Calculated properties

crystal; symmetry; case; functional; remark; result
IrO2; P42/mnm; F trapped at a vacancy of Ir, F next to 2 Ir and 1 O, host O displaced off the lattice sites; r²SCAN; -; "shortest F-Ir distance 2.05 Å; shortest F-O distance 2.46 Å; distance of F from the nearest ideal O site (a vacated one) 0.03 Å; distance of F from the nearest vacated Ir site 1.9 Å"
Si0.5Ge0.5(100)-(2×1), with one H on each dimer atom; -; band of the bend of GeH bonded to two Ge and Si (2 modes per cell) at the reacting site before the step Si-H* + Hf(NMe2)4 → Si-Hf(NMe2)3* + HNMe2, 1.2 nm² cell; rev-vdW-DF2; "not checked against measurements; one random arrangement of the alloy"; infrared intensity (per cell, field normal to the surface) 0.4 km/mol
the reaction Al(C2H5)Br* → AlBr* + C2H5* on Al-terminated γ-TiAl(110); -; -; harmonic transition-state theory on r²SCAN+rVV10//rev-vdW-DF2; "the same calculation in rev-vdW-DF2 missed its lab check on barriers; the slab's lower magnetic state isn't used"; "log10 of the forward rate constant in s⁻¹ (200 °C) 8.1; log10 of the forward rate constant in s⁻¹ (300 °C) 8.8; log10 of the forward rate constant in s⁻¹ (400 °C) 9.2; log10 of the backward rate constant in s⁻¹ (300 °C, per site at unit coverages) 11.9"
orthorhombic Hf₀.₅Zr₀.₅O₂(100)/amorphous SiO₂ stack; -; "Zr atom (bonded to 6 O at 2.01 to 2.36 Å; 2.2 Å from the defect's centre; 3.7 Å into the orthorhombic Hf0.5Zr0.5O2 from the interface) at an O vacancy (charge 0; 1.8 Å into the orthorhombic Hf0.5Zr0.5O2 from the interface) in a stack"; HSE06; "one small model of the interface; the alloy is an ordered stand-in"; intrinsic-atomic-orbital (IAO) charge of Zr (ground state) 1.36 e
the reaction CH3C(CH2)NH* → CH3C(CH2)N* + H* on Ni/Si-terminated NiSi(111); -; -; harmonic transition-state theory on RPBE//rev-vdW-DF2; -; "log10 of the forward rate constant in s⁻¹ (200 °C) -0.6; log10 of the forward rate constant in s⁻¹ (300 °C) 1.8; log10 of the forward rate constant in s⁻¹ (400 °C) 3.5; log10 of the backward rate constant in s⁻¹ (300 °C, per site at unit coverages) 0.3"
gas-phase dissociative electron attachment e⁻ + PdCp(OH) → Pd(OH) + Cp⁻; -; -; ωB97M-V//ωB97X-D3(BJ); "not checked against measurements; a ground state's spin is unsure"; thermochemical threshold energy at 0 K 0.27 eV
electron-impact cracking of TaF₅(OH₂) gas to TaF₄(OH₂)⁺ + F + 2e⁻; -; -; PBE0-D3(BJ)//ωB97X-D3(BJ); not checked against measurements; thermochemical threshold energy at 0 K 12.68 eV
beryllium-substituted zincblende Al₀.₇₅Sc₀.₂₅N with a cation-site dopant fraction of 18.8% balanced by vacancies at 6.25% of the nitrogen positions; -; stress-free, one quasi-random Al27Sc12Be9N45 cell; r²SCAN+rVV10; not checked against measurements; energy relative to the wurtzite phase 79.8 meV per formula unit
amorphous InGaZnO4 (cooled at 270 K/ps); -; "In atom (bonded to 5 O; to 6 O without the defect; 2.22 Å from the defect) at an O vacancy (charge +2; the missing O was bonded to 1 In, 1 Ga and 2 Zn; nearest metals In at 2.2 Å, Ga at 2.4 Å, Zn at 2.4 Å, Zn at 2.5 Å and In at 3.6 Å)"; HSE06 on r²SCAN geometries; "such values missed their lab check, which had only other elements; a learned potential made the glass; the sign means little, as η is near 1"; quadrupole coupling C_Q of ¹¹⁵In -212 MHz
free-standing (110)-oriented anatase TiO₂ film (I41/amd, 6 cation layers thick); -; bare; r²SCAN on r²SCAN+rVV10 geometries; "not checked against measurements; these methods wrongly put other TiO2 phases below rutile"; "energy relative to the bulk rutile (P42/mnm) phase 631.7 meV per cation; energy of the crystal that it was cut from relative to the bulk rutile (P42/mnm) phase -42.5 meV per cation"
gaseous Ni(EtCp)F⁻; -; doublet, anion of: (ethylcyclopentadienyl)fluoronickel; ωB97X-D3(BJ); -; "Hirshfeld charge on the Ni atom 0.04 e; Hirshfeld charge on the ethylcyclopentadienyl ligand -0.58 e; Hirshfeld charge on the F atom -0.46 e; Hirshfeld spin population on the Ni atom 0.93; Hirshfeld spin population on the ethylcyclopentadienyl ligand 0.04; Hirshfeld spin population on the F atom 0.03"
HfO₂ in non-crystalline form; -; one Ne atom, at one cell's bottleneck, in a ring of 5 Hf and 5 O atoms, centred 0.82 Å from the nearest atom of the undisturbed glass, closest contact Ne to O 2.18 Å; r²SCAN+rVV10; "not checked against measurements; a learned potential made the glass; bonds of the glass change"; "barrier to permeation (highest point of the easiest path through the glass, relative to the free gas) 2.04 eV; barrier to diffusion (highest point of the easiest path through the glass, relative to the lowest site) 1.73 eV; zero-point correction to the barrier to permeation 0.04 eV"
a-InGaO (In:Ga = 1:5); -; "Ga atom (neighbours O at 1.96, 2.02, 2.04, 2.06 and 2.23 Å; H at 1.61 Å; nearest metal Ga at 2.99 Å; 1.61 Å from the defect) at interstitial H (charge -1; as H on metal; nearest metals Ga at 1.6 Å, Ga at 2.6 Å, Ga at 3.1 Å, Ga at 3.2 Å and Ga at 3.3 Å)"; LAK ΔSCF on r²SCAN geometries; "not checked against measurements; a learned potential made the glass; usually not the lowest form at this charge; without the cell's charged background, about 0.2 eV higher per unit of positive charge"; core-level Ga 2p binding-energy shift (relative to its element's mean in the defect-free film) -0.43 eV
V_O near the a-Al₂O₃/a-InGaZn₄O₇ interface; -; 5.2 Å into the amorphous Al2O3 from interface 1, total charge +2, reaction: H in the O vacancy + H on a nearby anion → the vacancy + H2; HISS; "one path at one site in one model; an end point may not be fully relaxed; may include a change elsewhere in the stack; the path dips below its end; the reactants have a lower arrangement; the products have a lower arrangement; not checked against measurements"; reaction energy (final less initial state) -0.29 eV
hydroxylated α-cristobalite SiO₂(101) with 4.9 single silanols per nm²; -; "reaction B-O-H* + Hf(NMe2)4 → B-O-Hf(NMe2)3* + HNMe2 (next cycle's ligand exchange; following O-H* + BCl3 → O-BCl2* + HCl and then O-BCl2* + H2O → O-BCl(OH)* + HCl and then O-BCl(OH)* + H2O → O-B(OH)2* + HCl; the grafted B is bonded to one O of the surface), 1.63 nm² cell"; RPBE//r²SCAN+rVV10; "r2SCAN+rVV10 missed its lab check on barriers; a lower path may exist"; "activation barrier (from the adsorbed state) 0.64 eV; transition-state energy (relative to the separated reactants) 0.43 eV; reverse barrier (from the adsorbed products) 1.27 eV; overall barrier (largest rise from any state to a later one, desorption included) 1.38 eV"
the gas-phase dissociative electron attachment e⁻ + Mo(Me-amd)2 → Mo(Me-amd) + Me-amd⁻; -; Me-amd: N,N'-dimethylacetamidinato; B2GP-PLYP-D3(BJ)//ωB97X-D3(BJ); not checked against measurements; thermochemical threshold energy at 0 K 3.30 eV